Ti3Ag2 [I4/mmm], lead replacing silver, 1 in 18; DFT-HSE06 (remark: doubtful: the cells may differ in a second way, such as a distortion that only some of them made, so their differences needn't come from the stated change); DOS within ~0.4 eV of EF: 0.628 states/eV per atom
Ba2YPdO6 [Fm-3m], Sc substituting for Y, 1 in 4; DFT-r2SCAN; a: 8.300 Å; average distance from the dopant site to its 6 nearest neighbors: 2.123 Å; change in average atomic volume: -1.680 %